Calculations on rhombohedral Th3Ga2S2 (R-3m, No. 166) with DFT (r2SCAN) yield a formation enthalpy of -1.5 eV atom⁻¹. Calculations on triclinic YFeInGaN4 (P1, No. 1) with DFT (r2SCAN) yield a formation enthalpy of -0.6 eV atom⁻¹. With DFT (r2SCAN), we obtain for monoclinic PtHfIrO6 (P21/c, No. 14) a formation enthalpy of -1.8 eV atom⁻¹. Calculations on orthorhombic Ag2TaSbO6 (Fmmm, No. 69) with r2SCAN+rVV10 yield a formation enthalpy of -1.6 eV atom⁻¹.